Computed values

When a (0001) slab of Hf2CS MAX phase is calculated with DFT (r2SCAN), the specific surface energy is 1.6 J/m². When a (101) slab of Ba4Sb2O (space group I4mm, tetragonal) is calculated with DFT (r2SCAN), the specific surface energy is 0.5 J/m². When a (11-2) slab of Ta3Nb2Ru (space group C2/m, monoclinic) is calculated with DFT (r2SCAN), the specific surface energy is 2.6 J/m². We ran r2SCAN+rVV10 on a (211) slab of A15 Nb3Al (space group Pm-3n, cubic) and found that its specific surface energy is 2.4 J/m². When a (041) slab of Ca3Ga3Si2 (space group Cmcm, orthorhombic) is calculated with DFT (r2SCAN) (remark: perhaps lowered by a distortion), the specific surface energy is 0.8 J/m². When a (210) slab of bytízite (Cu3SbSe3) is calculated with DFT (r2SCAN), the specific surface energy is 0.2 J/m². When a (100) slab of NaCl-type TmP is calculated with DFT (r2SCAN), the specific surface energy is 0.9 J/m². When a (110) slab of Na2Ti6O13 (space group C2/m, monoclinic) is calculated with DFT (r2SCAN), the specific surface energy is 0.9 J/m². We ran DFT (r2SCAN) on a (10-1) slab of InB15As8P8 (space group C2, monoclinic) and found that its specific surface energy is 1.5 J/m². When a (100) slab of DyRhSb (space group Pnma, orthorhombic) is calculated with DFT (r2SCAN), the specific surface energy is 1.3 J/m². When the (11-20) surface of C40 NbSi2 (space group P6422) is calculated with DFT (r2SCAN), the specific surface energy is 2.2 J/m². We ran r2SCAN+rVV10 on a (001) slab of OsGa3 (space group P4_2/mnm, tetragonal) (remark: may be polar) and found that its specific surface energy is 1.9 J/m². When the (101) surface of NdGaTe2 (space group P21/m) is calculated with r2SCAN+rVV10, the specific surface energy is 0.6 J/m². We ran r2SCAN+rVV10 on a (112) slab of Cu2ZnSnS4 (space group I-42m, tetragonal) (remark: may be polar) and found that its specific surface energy is 0.7 J/m². We ran DFT (r2SCAN) on the (11-1) surface of Fe13Ge2 (space group C2/m) and found that its specific surface energy is 2.4 J/m². We ran DFT (r2SCAN) on a (001) slab of FeB-type YPt and found that its specific surface energy is 1.3 J/m². When a (10-1) slab of PbCu2CdSe3S (space group Cm, monoclinic) is calculated with DFT (r2SCAN), the specific surface energy is 0.3 J/m². We ran DFT (r2SCAN) on a (100) slab of SmNi2Sn2 (space group P4/nmm, tetragonal) (no spin) and found that its specific surface energy is 1.2 J/m². When a (113) slab of Pt5InSi (space group P4/mmm, tetragonal) is calculated with DFT (r2SCAN), the specific surface energy is 1.7 J/m². We ran DFT (r2SCAN) on a (10-2) slab of Li3V6O16 (space group Pm, monoclinic) and found that its specific surface energy is 0.5 J/m². When a (1-12) slab of BaSrCeBiO6 (space group P-1, triclinic) is calculated with r2SCAN+rVV10 (remark: perhaps lowered by a distortion), the specific surface energy is 0.8 J/m². We ran DFT (r2SCAN) on a (331) slab of ZrCo4Al (space group F-43m, cubic) and found that its specific surface energy is 2.3 J/m². We ran DFT (r2SCAN) on a (10-2) slab of BiTa3O9 (space group P2_1/m, monoclinic) and found that its specific surface energy is 0.7 J/m². When a (110) slab of cubic perovskite SrTaO3 (space group Pm-3m, cubic) is calculated with DFT (r2SCAN), the specific surface energy is 1.1 J/m².